SCAN run on MgZr₃ (Pmmn, #59), neutral Mg self-interstitial (Mgᵢ), 32-atom cell finished: D(E) averaged from about 0.4 eV below to about 0.4 eV above EF = 0.981 states/eV per atom